Task: estimate the r²SCAN result for Ag3Cd2 (space group Immm, orthorhombic) (uniaxially strained by -4.5% along [001]).
Answer: atomic volume 18.2 Å^3/atom